First-principles data

An O atom (bonded to 1 In and 3 Zn; 3.59 Å from the defect) at interstitial H (charge +1; as a hydroxyl; nearest metals Zn at 2.5 Å, Zn at 2.5 Å, In at 2.7 Å, In at 3.0 Å and In at 3.0 Å) in amorphous In-Zn-O with In:Zn = 1:1 was studied in LAK on r²SCAN geometries (remark: such values missed their lab check; a learned potential made the glass), where its ¹⁷O QCC (C_Q) equals 2.14 MHz.

Within DFT (r2SCAN), an O atom (bonded to 2 In and 1 Zn; 3.12 Å from the defect) at an O vacancy with one H 3.5 Å away (charge -1; as H on metal; the missing O was bonded to 1 In, 1 Ga and 1 Zn; the metals nearest to the vacant site are Zn at 1.7 Å, In at 1.9 Å, In at 2.4 Å, Zn at 3.3 Å and In at 3.4 Å) in amorphous indium gallium zinc oxide with an atomic ratio of In:Ga:Zn = 2:1:2 (remark: such values missed their lab check; a learned potential made the glass; it may ionize in a larger cell; metals trap two of the electrons, and in HSE06 such forms are almost never as stable as charge +1) is found to have a ¹⁷O QCC (C_Q) of 3.04 MHz and an EFG tensor asymmetry of 0.54.

An O atom (neighbours Ga at 1.86 Å (which has 4 O), Zn at 2.01 Å (4 O), Zn at 2.04 Å (4 O), In at 2.23 Å (4 O); 3.32 Å from the defect) at an O vacancy with one H 3.3 Å away (charge -1; as H on metal; the missing O was bonded to 2 In and 2 Zn; the metals nearest to the vacant site are In at 1.6 Å, Zn at 1.8 Å, Zn at 2.0 Å, Zn at 2.3 Å and Zn at 3.6 Å) in amorphous indium gallium zinc oxide with an atomic ratio of In:Ga:Zn = 5:1:6 was studied in HSE06 on r²SCAN geometries (remark: such values missed their lab check; a learned potential made the glass; it may ionize in a larger cell; metals trap two of the electrons, and in HSE06 such forms are almost never as stable as charge +1; the sign means little, as η is near 1), where its ¹⁷O QCC (C_Q) equals -2.08 MHz and its EFG tensor asymmetry equals 0.97.

An O atom (bonded to 3 In at 2.12 to 2.22 Å) in amorphous In-Zn-O with In:Zn = 5:1 (sample 6, generated by quenching, no defect introduced) was studied in HSE06 on r²SCAN geometries (remark: such values missed their lab check; a learned potential made the glass), where its ¹⁷O QCC (C_Q) equals -2.00 MHz.

An O atom (bonded to 3 Ga at 1.89 to 1.92 Å) in amorphous indium gallium zinc oxide with an atomic ratio of In:Ga:Zn = 1:2:1 (sample 5, generated by quenching, no defect introduced) was studied in DFT (r2SCAN) (remark: such values missed their lab check; a learned potential made the glass), where its ¹⁷O QCC (C_Q) equals 5.78 MHz and its EFG tensor asymmetry equals 0.62.

Within HSE06 on r²SCAN geometries, an O atom (bonded to 2 In and 1 Ga; 3.76 Å from the defect) at interstitial H (charge -1; as H on metal; nearest metals In at 1.9 Å, In at 1.9 Å, Ga at 2.3 Å, In at 3.2 Å and Ga at 3.3 Å) in amorphous In-Ga oxide (In:Ga = 2:1) (remark: such values missed their lab check; a learned potential made the glass; usually not the lowest form at this charge) is found to have a ¹⁷O QCC (C_Q) of 4.38 MHz.

An O atom (bonded to 2 In and 2 Zn; to 2 In and 1 Zn without the defect; 3.05 Å from the defect) at an O vacancy holding one H (charge -1; as H on metal; the missing O was bonded to 3 In and 1 Zn; nearest metals In at 1.9 Å, In at 2.1 Å, In at 2.6 Å, Zn at 2.7 Å and In at 2.9 Å) in amorphous In-Zn-O with In:Zn = 2:1 was studied in DFT (r2SCAN) (remark: such values missed their lab check; a learned potential made the glass; it may ionize in a larger cell; metals trap two of the electrons, and in HSE06 such forms are almost never as stable as charge +1), where its ¹⁷O QCC (C_Q) equals 3.82 MHz and its EFG tensor asymmetry equals 0.53.

Within DFT (r2SCAN), an O atom (bonded to 2 In and 1 Ga at 1.84 to 2.20 Å) in amorphous indium gallium zinc oxide with an atomic ratio of In:Ga:Zn = 3:2:1 (sample 3, generated by quenching, no defect introduced) (remark: such values missed their lab check; a learned potential made the glass) is found to have a ¹⁷O QCC (C_Q) of 5.76 MHz and an EFG tensor asymmetry of 0.67.

An O atom (bonded to 3 In and 1 Ga; to 2 In and 1 Ga without the defect; 3.54 Å from the defect) at an O vacancy holding two H (charge 0; as one H on metal and a hydroxyl; the missing O was bonded to 3 In; nearest metals In at 2.0 Å, In at 2.2 Å, In at 2.3 Å, Zn at 3.0 Å and In at 3.2 Å) in amorphous-phase InGaZnO₄ was studied in LAK on r²SCAN geometries (remark: such values missed their lab check; a learned potential made the glass; includes a lasting rearrangement of the glass), where its ¹⁷O QCC (C_Q) equals -2.40 MHz.

An O atom (bonded to 1 In and 3 Zn; 3.75 Å from the defect) at an O vacancy with one H 4.0 Å away (charge -1; as H on metal; the missing O was bonded to 4 Zn; the metals nearest to the vacant site are In at 1.9 Å, Zn at 2.0 Å, Zn at 2.0 Å, Zn at 2.0 Å and In at 3.2 Å) in amorphous In-Zn-O with In:Zn = 1:5 was studied in DFT (r2SCAN) (remark: such values missed their lab check; a learned potential made the glass; it may ionize in a larger cell; metals trap two of the electrons, and in HSE06 such forms are almost never as stable as charge +1), where its ¹⁷O QCC (C_Q) equals 2.92 MHz and its EFG tensor asymmetry equals 0.48.

An O atom (bonded to 3 Ga; 2.85 Å from the defect) (the lower in coupling of 2 such) at an O vacancy holding one H (charge +1; as H on metal; the missing O was bonded to 3 Ga; nearest metals Ga at 1.7 Å, Ga at 1.9 Å, Ga at 2.4 Å, Ga at 3.6 Å and Ga at 3.8 Å) in amorphous indium gallium zinc oxide with an atomic ratio of In:Ga:Zn = 1:4:1 was studied in HSE06 on r²SCAN geometries (remark: such values missed their lab check; a learned potential made the glass), where its ¹⁷O QCC (C_Q) equals 3.88 MHz.

Within DFT (r2SCAN), an O atom (bonded to 3 In and 1 Zn; 3.05 Å from the defect) at an O vacancy (charge 0; the missing O was bonded to 1 In and 2 Ga; nearest metals Ga at 1.1 Å, Ga at 1.7 Å, In at 2.6 Å, In at 3.0 Å and Zn at 3.3 Å) in amorphous indium gallium zinc oxide with an atomic ratio of In:Ga:Zn = 2:1:1 (remark: such values missed their lab check; a learned potential made the glass; the sign means little, as η is near 1) is found to have a ¹⁷O QCC (C_Q) of 1.15 MHz and an EFG tensor asymmetry of 0.97.

An O atom (bonded to 4 Ga at 1.86 to 2.21 Å) in amorphous In-Ga-O with In:Ga = 1:2 (sample 8, generated by quenching, no defect introduced) was studied in HSE06 on r²SCAN geometries (remark: such values missed their lab check; a learned potential made the glass), where its ¹⁷O QCC (C_Q) equals 2.78 MHz.

An O atom (bonded to 1 Ga and 3 Zn; 3.36 Å from the defect) at interstitial H (charge -1; as H on metal; nearest metals Zn at 1.6 Å, Zn at 1.7 Å, Zn at 2.8 Å, Zn at 2.8 Å and Ga at 2.9 Å) in amorphous indium gallium zinc oxide with an atomic ratio of In:Ga:Zn = 1:3:6 was studied in LAK on r²SCAN geometries (remark: such values missed their lab check; a learned potential made the glass; usually not the lowest form at this charge; includes a lasting rearrangement of the glass), where its ¹⁷O QCC (C_Q) equals 1.67 MHz.

An O atom (bonded to 3 In; 3.13 Å from the defect) at an O vacancy with one H 3.3 Å away (charge -1; as H on metal; the missing O was bonded to 2 Ga and 1 Zn; the metals nearest to the vacant site are Ga at 1.6 Å, In at 2.0 Å, Ga at 2.2 Å, Zn at 3.3 Å and In at 3.7 Å) in amorphous indium gallium zinc oxide with an atomic ratio of In:Ga:Zn = 10:1:1 was studied in LAK on r²SCAN geometries (remark: such values missed their lab check; a learned potential made the glass; it may ionize in a larger cell; metals trap two of the electrons, and in HSE06 such forms are almost never as stable as charge +1; includes a lasting rearrangement of the glass), where its ¹⁷O QCC (C_Q) equals 4.79 MHz.

An O atom (bonded to 2 Ga and 1 Zn at 1.84 to 2.11 Å) in amorphous Ga-Zn-O with Ga:Zn = 1:1 (sample 4, generated by quenching, no defect introduced) was studied in DFT (r2SCAN) (remark: such values missed their lab check; a learned potential made the glass; the sign means little, as η is near 1), where its ¹⁷O QCC (C_Q) equals -4.25 MHz and its EFG tensor asymmetry equals 0.95.